r²SCAN run on Ga3PdSc2 (space group #69) finished: interband ε2 (0.5 eV) = 43, interband ε2 (0.75 eV) = 17, interband ε2 (1 eV) = 14, interband ε2 (1.25 eV) = 22, interband ε2 (1.5 eV) = 23, interband ε2 (2 eV) = 18
r²SCAN run on Al3Ag (space group #166) finished: interband ε2 (0.5 eV) = 95, interband ε2 (0.75 eV) = 70, interband ε2 (1 eV) = 47, interband ε2 (1.25 eV) = 41, interband ε2 (1.5 eV) = 40, interband ε2 (2 eV) = 24
r²SCAN run on NiLuB4 (space group #55) finished: interband ε2 (0.5 eV) = 53, interband ε2 (0.75 eV) = 41, interband ε2 (1 eV) = 24, interband ε2 (1.25 eV) = 17, interband ε2 (1.5 eV) = 13, interband ε2 (2 eV) = 12
r²SCAN run on Y3Ni4Si4 (space group Immm) finished: interband ε2 (3 eV) = 14, interband ε2 (5 eV) = 9.5